Calculated properties

Crystal, Case, Method, Remark, Result
amorphous InGaZnO₄ with 6.9 OH groups/nm², "Sn atom (in Br2HOSn; bonded to O and 2 Br, and to 3 O of the surface) of the adsorbed product of the step O-SnBr3* + H2O → O-SnBr2(OH)* + HBr (earlier: SnBr4 binds at O-H and loses Br as HBr), adsorption density 0.86 nm⁻²", r2SCAN ΔSCF on r2SCAN+rVV10 geometries, "not checked against measurements; one small patch, and a learned potential made the glass; the surface is metastable, as it has a lower form; the product may have lower forms", Sn 3d5/2 binding energy shift relative to Sn bonded to 4 Br in gas-phase SnBr₄ -2.69 eV; initial-state term of ΔEB(Sn 3d5/2) relative to Sn attached to 4 Br in SnBr₄ gas -1.87 eV; screening contribution to the Sn 3d5/2 binding energy shift with respect to Sn bound to 4 Br atoms in gaseous SnBr₄ -0.82 eV
hydroxylated wurtzite ZnO(0001) with a bridging OH density of 5.6 × 10¹⁴ cm⁻², "Sn atom (in C3H9Sn; bonded to 3 C, and to O of the surface) of the adsorbed product of the step O-H* + SnMe4 → O-SnMe3* + CH4, adsorption density 0.92 nm⁻²", r2SCAN ΔSCF on r2SCAN+rVV10 geometries, not checked against measurements; the slab has an unscreened polarization field; the product may have lower forms, core-level Sn 3d5/2 binding-energy shift (relative to Sn bonded to 4 C in gaseous SnMe4) -1.37 eV; initial-state part of the Sn 3d5/2 shift (relative to Sn bonded to 4 C in gaseous SnMe4) -0.26 eV; final-state (screening) part of the Sn 3d5/2 shift (relative to Sn bonded to 4 C in gaseous SnMe4) -1.11 eV